Simulation summary

Task: estimate the r²SCAN+rVV10 result for C$_{24}$H$_{18}$Cu$_{2}$I$_{2}$N$_{4}$O$_{3}$ (C2).
Answer: number of electrons in occupied 2p states per N atom 3.4, occupied N 2p band centre relative to the VBM -6.23 eV, number of electrons in occupied 1s states per H atom 0.6, occupied H 1s band centre relative to the VBM -7.01 eV, number of electrons in occupied 3d states per Cu atom 9.8 and occupied Cu 3d band centre relative to the VBM -1.33 eV